DFT results

The etch step (*Ge)2(*GeH)GeF + F(g) → (*Ge)2GeF2 + *GeH• (F• breaking the Ge-Ge dimer bond) on Ge(100)-(2×1) surface with every surface dimer terminated by one H per atom (1.28 nm² supercell) was studied in rev-vdW-DF2//r2SCAN+rVV10 (remark: r2SCAN+rVV10 missed its lab check on barriers; a barrierless path may exist; its electronic state is in doubt; semilocal DFT tends to lower or remove radicals' barriers), where its E_a from the initial state of the path equals 0.20 eV, its TS energy relative to separated reactants equals -3.37 eV and its transition-state energy relative to the final state, E_TS − E_FS equals 0.17 eV.
An O atom (bonded to 3 Ga; to 4 Ga without the defect; 2.90 Å from the defect) at an O vacancy (charge +2; the missing O was bonded to 4 Ga; nearest metals Ga at 2.0 Å, Ga at 2.1 Å, Ga at 2.5 Å, Ga at 2.7 Å and Ga at 3.1 Å) in amorphous-phase Ga2O3 was studied in r2SCAN meta-GGA (remark: not checked against measurements; a learned potential made the glass; without the cell's charged background, about 0.2 eV higher per unit of positive charge; with the core hole its sign may differ), where its initial-state ΔBE(O 1s) vs. the O mean in the defect-free film equals -0.40 eV and its initial-state ΔBE(O 1s) vs. the same atom without the defect equals -0.43 eV.
Within r2SCAN molecular dynamics, the recoil ejection of Ti from the surface of TiN(100) with 2 O substituted for each N at 8.4 per nm², from the bare surface (one trajectory with 15.6 eV imparted along the outward normal to Ti lying 0.61 Å below the uppermost atom and held to the surface by 4 Ti-O bonds, 0.71 nm² surface cell at 0 K) is found to have a restoring force F acting on the recoiling Ti atom at 6.96 fs of 4.34 eV/Å, a restoring force F acting on the recoiling Ti atom at 14.36 fs of 2.73 eV/Å, a restoring force F acting on the recoiling Ti atom at 20.84 fs of 4.38 eV/Å, a restoring force F acting on the recoiling Ti atom at 29.42 fs of 5.43 eV/Å, a restoring force F acting on the recoiling Ti atom at 39.54 fs of 4.30 eV/Å and a restoring force F acting on the recoiling Ti atom at 49.66 fs of 2.87 eV/Å.
The etch step (*O)SiCl3 + HCl(g) → *OH + SiCl4(g) (HCl breaking the last Si-O back bond; once the site has reacted with 2 HCl) on α-cristobalite SiO2(101) with a surface chlorine density of 4.9 nm⁻² (cell area 1.63 nm²) was studied in HSE06-D3(BJ)//r2SCAN+rVV10, where its calculated E_g of the thin slab before reaction, surface states included equals 7.47 eV, its slab HOMO energy vs. vacuum before the reaction step equals -8.94 eV, its slab LUMO energy vs. vacuum before the reaction step equals -1.47 eV, its calculated transition-state bandgap of the thin slab with surface states equals 5.86 eV, its calculated band gap E_g of the thin slab after reaction (surface states included, any gas-phase product removed) equals 7.68 eV and its E_HOMO of the reacted slab (E_vac = 0, any gas product removed) equals -9.24 eV.
Within r2SCAN meta-GGA, a Zn atom (bonded to 4 O at 1.91 to 2.06 Å) (the lower in coupling of 2 such) in amorphous 1:1:2 indium-gallium-zinc oxide (defect-free quenched configuration #7) (remark: such values missed their lab check; a learned potential made the glass; the sign means little, as η is near 1) is found to have a ⁶⁷Zn quadrupolar coupling constant C_Q of 19.8 MHz and an asymmetry parameter η of the electric field gradient tensor of 0.91.
Within r2SCAN+rVV10 on r2SCAN geometries, Ag interstitial in a-SiOCN with 11% H (averaged over the lowest-energy site in each cell) (remark: not checked against measurements; the glass is a bond-switching model) is found to have a transition level (+/-) above E_v of 2.48 eV.
An H atom (neighbours Zn at 1.62 Å (which has 3 O), Zn at 1.69 Å (4 O); nearest O at 2.72 and 2.80 Å) at an O vacancy holding one H (charge -1; as H on metal; the missing O was bonded to 1 Ga and 2 Zn; nearest metals Ga at 1.6 Å, Zn at 1.7 Å, Zn at 2.3 Å, Zn at 3.1 Å and Zn at 3.2 Å) in amorphous 1:1:4 indium-gallium-zinc oxide was studied in LAK on r2SCAN geometries (remark: such values missed their lab check, which had only other elements; a learned potential made the glass; metals trap two of the electrons, and in HSE06 such forms are almost never as stable as charge +1), where its ²H quadrupole coupling constant C_Q equals 0.081 MHz and its asymmetry parameter η of the electric field gradient tensor equals 0.28.
An O atom (bonded to 3 In and 1 Zn; 3.64 Å from the defect) at an O vacancy with one H 2.8 Å away (charge -1; as H on metal; the missing O was bonded to 4 In; the metals nearest to the vacant site are In at 1.7 Å, In at 2.0 Å, In at 2.2 Å, In at 2.4 Å and Ga at 3.4 Å) in amorphous In-Ga-Zn oxide (In:Ga:Zn = 3:2:1) was studied in LAK on r2SCAN geometries (remark: such values missed their lab check; a learned potential made the glass; it may ionize in a larger cell; metals trap two of the electrons, and in HSE06 such forms are almost never as stable as charge +1), where its oxygen-17 quadrupolar coupling C_Q equals 3.01 MHz.
the aqueous cleavage of the Si-O bond of SiF3-OAl(OH)3⁻ (a cluster model of a silicate of Al) by water (helped by H3PO4) (3 further explicit waters, etchant at 1 mol/L, associative path) was studied in ωB97M-V/C-PCM//B3LYP-D4 (remark: this method missed its lab check; the vibrations don't confirm a saddle; the metal has fewer neighbors than in many solids, so may react far more easily than its film; the metal may hold too few waters; forms with a further bridge, which can be much lower, were left out), where its maximum Gibbs energy rise from the reactants or any minimum to a later transition state at 25 °C equals 45.3 kJ/mol and its log10 of the reaction rate per bond in 1/s from the Eyring equation at 25 °C with 1 M etchant equals 4.9.
the gas-phase abstraction Ru(dmbd)(CO)3 + O → Ru(CH3C(CH2)C(CH2)CH2)(CO)3 + OH (dmbd: 2,3-dimethylbutadiene) was studied in PBE0-D3(BJ)//ωB97X-D3(BJ) (remark: the same calculation in ωB97M-V missed its lab check on activation energies; the saddle lies below the separated products), where its ΔH‡ (298 K, triplet path, vs. separated reactants) equals -84.2 kJ/mol.
Within HSE06 hybrid DFT, the W_{Hf}-Y_{Hf} complex in Hf1 O4 Zr1 [Pc] (polar orthorhombic phase, Hf and Zr in alternate (001) planes, charge -1, spin 1, about C1 symmetry, nucleus: Y with 7 O at 2.16 to 2.35 Å, part of the defect, 3.51 Å from the atom with the most spin) (remark: hardly checked against measurements for such a metal; the isotropic part lacks core polarization) is found to have a ⁸⁹Y Fermi contact coupling a_iso of -1.96 MHz and an axial component b of the ⁸⁹Y hyperfine tensor (where A∥ = a + 2b) of -0.18 MHz.
Pb_{Ga} in α-GaN (charge 0, spin 1/2, about C3v symmetry, nucleus: Ga with 4 N at 1.92 to 1.96 Å, 3.96 Å from the atom with the most spin, mean of 6 alike) was studied in DD-PBE0 on HSE06 geometries, where its integrated spin magnetization in the atom's Voronoi volume equals 0.001 electrons.
the bond-breaking step Al(C2H5)3* → Al(C2H5)2* + C2H5* on Al/Ni-terminated NiAl(110) with a pre-adsorbed iPr-dad layer of 1.2 nm⁻² (1.64 nm² cell, iPr-dad: 1,4-diisopropyl-1,4-diazabutadiene) was studied in RPBE//rev-vdW-DF2 (remark: no saddle, and the path may rise further; the reactant is unbound in this method, so this means little), where its ΔE_max of the proposed path vs. adsorbed reactant equals 0.00 eV.
Within DD-PBE0, substitutional F at the O site in amorphous InGaZnO4 (O site with bonds to Ga (1.89, 1.89 Å) and In (2.20 Å) before defect formation, ε_F at the CBM, μ = ½E(F2) and ½E(O2)) (remark: a learned potential made the glass; not checked against measurements; one site in one model; includes a lasting rearrangement of the glass) is found to have a charged-state formation energy (q = +1) of -0.61 eV.
An Al atom (bonded to 4 O at 1.71 to 1.81 Å; 2.5 Å from the defect's centre; 0.7 Å into the amorphous Al2O3 from the interface) at an O vacancy (charge +2; 1.9 Å into the amorphous Al2O3 from the interface) in a stack of amorphous Al2O3 on cubic bixbyite In2O3(001) was studied in PBEsol ΔSCF on HSE06 geometries (remark: atoms' shifts narrowly missed their lab check; one small model of the interface; includes a wider rearrangement of the stack; the frozen core made Al's shifts 12% off in test molecules), where its change in the same atom's Al 2p binding energy on introducing the defect equals 0.48 eV, its Al 2p core-level shift in the initial-state approximation, with respect to the same atom in the absence of the defect equals 0.52 eV and its Al 2p chemical shift due to final-state effects, relative to the same atom in the defect-free system equals -0.04 eV.
Within r2SCAN meta-GGA, the Ba_{Hf}-Ba_{Hf} complex in monoclinic HfO2 [P2_1/c] (lowest-energy structure taken separately for each charge) (remark: not checked against measurements) is found to have a charge-state -4 relaxation volume, Fermi level pinned to the valence band edge of 23.8 Å^3, a relaxation volume for q = -4, E_F at the CBM of 20.3 Å^3, a sensitivity of the defect formation energy to biaxial tensile strain in the (001) plane, charge state -4, electron chemical potential at the VBM of -809 meV/% and a dE_f/dε (uniaxial stress ∥ [100], tensile ε > 0, q = -4, E_F = E_VBM) of -241 meV/%.
Within r2SCAN ΔSCF on HSE06 geometries, an N atom (bonded to 3 Ga at 1.87 to 1.90 Å; 2.0 Å from the defect's centre; 4.1 Å into the GaN from the interface at the Ga face (0001) of GaN) at a Ga vacancy (charge +3; 3.4 Å into the GaN from the interface at the Ga face (0001) of GaN) in a stack of Al2O3/GaN(0001) interface (remark: atoms' shifts narrowly missed their lab check; one small model of the interface; the glass has partly ordered; includes a wider rearrangement of the stack; atoms move off their sites) is found to have a N 1s BE shift (reference: mean line position inside defect-free GaN) of -0.67 eV.
wurtzite AlN co-doped with Sr (12.5% of cation sites) and Ge (12.5% of cation sites) (stress-free, single Al36Sr6Ge6N48 special quasirandom structure, collective polarization reversal through the hexagonal-BN-like intermediate) was studied in r2SCAN+rVV10, where its volume per cation at the transition state equals 21.94 Å^3, its saddle-point c/a ratio equals 1.277 and its calculated E_gap (at the transition state) equals 1.79 eV.
Within r2SCAN meta-GGA, ZrO2 (polar orthorhombic, No. 29) doped with Ca and Ta on 6.25% and 12.5% of the cation sites respectively (fully relaxed, one Zr26Ta4Ca2O64 special quasirandom structure (SQS), single-domain, x_1 along the long axis and x_3 along P, with P referenced to fluorite) (remark: not checked against measurements) is found to have a piezoelectric tensor element e33 of -1.43 C m⁻², a piezoelectric tensor element e31 of -2.10 C m⁻², a piezoelectric tensor element e32 of -1.85 C m⁻², a piezoelectric tensor element e15 of -0.21 C m⁻² and a piezoelectric tensor element e24 of 1.04 C m⁻².
the reaction Ru(hfac)2(CO)2(g) + 8 chd(g) → Ru(s) + 9 C6H6(g) + 6 CO(g) + 12 HF(g) (chd: 1,3-cyclohexadiene, hfac: hexafluoroacetylacetonate) was studied in optB88-vdW//rev-vdW-DF2 (remark: this method missed its lab check, putting depositions too far uphill), where its electronic energy change of the reaction, ΔE equals -1.91 eV, its Gibbs free energy of reaction at 200 °C and 1 bar partial pressure of each gas equals -15.60 eV, its Gibbs free energy of reaction at 300 °C and 1 bar partial pressure of each gas equals -18.21 eV and its Gibbs free energy of reaction at 400 °C and 1 bar partial pressure of each gas equals -20.83 eV.
the Si–H hydrolysis step for Si(SiH3)F2-H in water, facilitated by NH3 (silicon cluster model) (extra explicit waters: 3, etchant: 1 M, mechanism: associative) was studied in ωB97M-V/C-PCM//B3LYP-D4 (remark: this method missed its lab check; the change with temperature is unreliable), where its log10 of the reaction rate per bond in 1/s from the Eyring equation at 80 °C with 1 M etchant equals 4.4.
the intermediate in the aqueous cleavage of the In-O bond of In(OH)2(H2O)-OSn(OH)3 (a cluster model of an oxide of In, Ga, Zn or Sn, such as IGZO or ITO) by F⁻ (3 further explicit waters, etchant at 1 mol/L, a path on which the metal first binds the new group; at this point: with the bond whole and a new group other than water on the metal) was studied in ωB97M-V/SMD//B3LYP-D4, where its bond order (Wiberg) of the new In–F linkage equals 0.42.
Within harmonic transition-state theory on optB88-vdW//rev-vdW-DF2, the reaction MoO2(acac)2* → MoO2(acac)* + acac* on Mo(321) precovered with 7.8 O per nm² (1.67 nm² cell, acac: acetylacetonate) (remark: the same calculation in rev-vdW-DF2 missed its lab check on clean surfaces' barriers; DFT didn't follow the whole path; may be too fast, as any rise to the separated fragments isn't counted) is found to have a log10 of the forward rate constant in s⁻¹ at 200 °C of 2.3, a log10 of the forward rate constant in s⁻¹ at 300 °C of 4.1, a log10 of the forward rate constant in s⁻¹ at 400 °C of 5.5 and a log10 of the reactive uptake coefficient at 300 °C, excluding site blocking by the layer of 0.0.
Within r2SCAN meta-GGA, the 11 O atoms (those within 4 Å of the defect) at an O vacancy holding one H (charge +1; as H on metal; the missing O was bonded to 2 Ga and 1 Zn; nearest metals Ga at 2.1 Å, Zn at 2.3 Å, Ga at 2.4 Å, Ga at 3.0 Å and Zn at 3.2 Å) in a-Ga-Zn-O (cation ratio Ga:Zn = 1:2) (remark: not checked against measurements; a learned potential made the glass; includes a lasting rearrangement of the glass; without the cell's charged background, about 0.2 eV higher per unit of positive charge) is found to have a mean initial-state ΔE_B(O 1s) relative to the same atoms with no defect of 0.09 eV.